Simulation summary

We ran r²SCAN+rVV10 on GaCd2AgSe4 [Cm] and found that its electron density of states mass is 0.080 m_e, its effective density of conduction states at 300 K is 5.7e+17 per cm³, its distance to the next conduction band is 1.31 eV, its hole mass is 0.50 m_e, its hole density of states mass is 1.3 m_e and its effective density of valence states at 300 K is 3.6e+19 per cm³. When C24H38N2O4 [P-1] is calculated with r²SCAN+rVV10 shifted to the HSE06 gap, the refractive index at long wavelengths is 1.69, the electronic permittivity is 2.87, the refractive index at 589 nm is 1.74, the birefringence at long wavelengths is 0.295, the birefringence at 589 nm is 0.361 and the Abbe number is 19. We ran r2SCAN on Rh3CrAs4 [Pm] and found that its bulk modulus is 142 GPa. When AgSeS5 [P-1] is calculated with HSE06, the calculated band gap is 0.93 eV. We ran r2SCAN on Au3Cu2Sr [P6/mmm] and found that its volume is 19.1 Å³ per atom. When IrRh3La2Si4 [P-4m2] is calculated with r2SCAN, the plasma frequency is 4.02 eV, the rms Fermi velocity is 4.05 ×10⁵ m/s, the resistivity times mean free path is 13.7 ×10⁻¹⁶ Ω m², the lowest plasma frequency is 2.15 eV, the highest plasma frequency is 4.68 eV and the resistivity times mean free path along best axis is 10.5 ×10⁻¹⁶ Ω m². When Zn5Ir6Ti [Immm] is calculated with r2SCAN, the field gradient Vzz (Ti) is 0.41 ×10²¹ V/m², the field gradient's asymmetry (Ti) is 0.38, the quadrupole coupling size (Ti) is 2.46 MHz and the highest NQR line (Ti) is 0.520 MHz. We ran HSE06 on BiYbK [P4/nmm] and found that its calculated least direct gap is 1.35 eV, its calculated band gap with spin-orbit coupling is 0.86 eV and its calculated least direct gap with spin-orbit coupling is 0.86 eV.